First-principles data

compound; symmetry; theory; result
rhombohedral PbCaSe2; R-3m; rev-vdW-DF2; formation energy -1.31 eV/atom
rhombohedral Ta2AgNaO6; R3; HSE06 hybrid DFT; computed least direct gap 3.71 eV
tetragonal InRhLa2; P4/mmm; r²SCAN+rVV10; magnetic moment 0.00 μB/atom
orthorhombic Th2CuCH2; Immm; r2SCAN meta-GGA; formation energy -0.39 eV/atom